Calculated properties

Within r2SCAN+SOC, a neutral Ti-on-Cu antisite (Ti$_{\mathrm{Cu}}$) in Ti$_3$Ru$_2$Cu (P4/mmm) (24-atom cell, chemical potentials of the pure elements) (remark: doubtful: it includes the strain energy of another functional's geometry) is found to have an energy of formation of 0.8 eV.